- Cu (space group Fm-3m), B-B pair (interstitial B), 108-site supercell, 1.75 Å apart, sharing 2 host neighbours, each B beside 6 Cu: r²SCAN V_rel(pair) − ΣV_rel(isolated defects) -0.4 Å3, greatest distance moved by a host atom 0.50 Å, net Bader charge of boron -0.28 e, minimum B-Cu distance 1.97 Å
- aluminium (space group Fm-3m), Cu-F pair (Cu on Al's site and F off-centre on a vacant Al site), 108-site supercell, 4.51 Å apart, on lattice sites 4.88 Å apart, sharing 1 host neighbour, F beside 3 Al: r²SCAN V_rel(pair) − ΣV_rel(isolated defects) 1.0 Å3, greatest distance moved by a host atom 0.23 Å, net Bader charge of copper -0.87 e, minimum Cu-Al distance 2.68 Å, distance of the copper atom from its nominal lattice position 0.13 Å, net Bader charge of fluorine -1.04 e